Computed values

ordered Zr₀.₄Ti₀.₆N [R-3m], (0001) plane strained biaxially by +3%
functional: DFT (LDA)
density of states within about 0.2 eV of the Fermi level: 0.383 states/eV per atom